Computed values

Calculations on NbTa2Mo [F-43m] with PET-OMAD-S (machine-learned potential) (remark: without LO-TO splitting) yield a highest Γ-point phonon frequency of 220 1/cm.

With optB86b-vdW, we obtain for Sb2S2Se [R-3m, #166] (-2.25% biaxial strain in the (0001) plane) an average in-plane normal stress (+ tensile, − compressive) of -2.346 GPa.

Calculations on SnSi6C [Pm, #6] (-0.75% biaxial strain in the (100) plane) with SOGGA yield an elastic strain energy of 1.515 meV per atom and an average in-plane normal stress (+ tensile, − compressive) of -1.766 GPa.

With PET-MAD-S 1.6 (machine-learned potential), we obtain for LiInSb [P-3m1] (remark: without LO-TO splitting) a highest Γ-point phonon frequency of 299 1/cm.